Simulation summary

8H-SiC, (0001) biaxial strain, ε = -1.5% by CHGNet 0.3.0 (machine-learned potential) => energy relative to the unstrained structure 4.724 meV atom⁻¹, average in-plane stress (tensile positive) -5.460 GPa
Bi3Sb5 [R3m], -1.5% biaxial strain in the (0001) plane by PBEsol => energy relative to the unstrained structure 4.206 meV atom⁻¹, average in-plane stress (tensile positive) -1.414 GPa